{"compound": "SiH₂Cl₂* dissociation into SiH₂Cl* and Cl* on the Si-terminated C49-TiSi₂(021) surface (a < c < b)", "method": "rev-vdW-DF2", "remark": "DFT didn't follow the whole path", "TS Cl···Si distance (bond cleavage) [angstrom]": 2.56, "magnitude of the imaginary frequency at the transition state in the rigid-slab approximation [1/cm]": 89, "q_ads(TS), net Bader charge [e]": -0.71, "zero-point energy contribution to the forward activation barrier [eV]": -0.06}
{"compound": "the gas-phase dissociative electron attachment e⁻ + GeMe2 → GeMe⁻ + CH3", "method": "PBE0-D3(BJ)//ωB97X-D3(BJ)", "remark": "not checked against measurements; a structure keeps a stray imaginary mode", "thermochemical reaction threshold ΔE(0 K) [eV]": 1.82}
{"compound": "H_i defect in amorphous In-Ga-Zn oxide, cation ratio In:Ga:Zn = 2:1:2", "system": "mean over 3 sites with 2 Ga around the site, Fermi level at the conduction band minimum, against ½H2", "method": "HSE", "remark": "a learned potential made the glass; not checked against measurements", "energy of formation at charge -1, taking only the hydride form for charge -1 [eV]": 1.63}
{"compound": "dissociation of SiH₃Br* into SiH₃* and Br* on Si-terminated hexagonal MoSi₂(10-11)", "method": "r2SCAN+rVV10//rev-vdW-DF2", "remark": "the same calculation in rev-vdW-DF2 missed its lab check; the saddle is mainly another motion than the bond's breaking; further bonds break past the saddle", "intrinsic activation energy of the surface step, from the adsorbed reactant [eV]": 0.22, "E_a,app (from the gas-phase reactant) [eV]": -0.17}